Simulation summary

* AlGaZnO4 (Imma, No. 74): r²SCAN modulus of rigidity 98.0 GPa, E 253 GPa, transverse contraction ratio 0.29, volumetric mass density 5.44 g/cm3, bulk modulus B 204 GPa, universal elastic anisotropy index 0.73
* Al2IrCo (P4/mmm, No. 123): r²SCAN shortest Co–Al bond length 2.54 Å, shortest Ir–Al bond length 2.54 Å
* NbV2Mo (P4/mmm): r²SCAN reflectivity for light of wavelength 450 nm 57 %, reflectivity for light of wavelength 550 nm 61 %, reflectivity for light of wavelength 633 nm 59 %, reflectivity for light of wavelength 650 nm 59 %
* C6H6AsBrO3 (P21/c, No. 14): r2SCAN+rVV10 calculated electronic band gap 4.18 eV